DFT results

SrPb$_2$N$_2$ (space group P-3m1) | DFT-r2SCAN | computed E$_g$ 0.68 eV
Ru$_3$Ni$_2$Cu (space group P4mm), biaxially strained by -1.5% in the (001) plane | EV93 | computed E$_g$ 0.00 eV
SnAu$_2$H$_8$ (space group P-1), +1.6% uniaxial strain parallel to [100] | HSE06+D3(BJ) | computed E$_g$ 0.00 eV
Ga$_6$AlN$_2$As$_5$ (space group Cm) | B1WC | computed E$_g$ 0.85 eV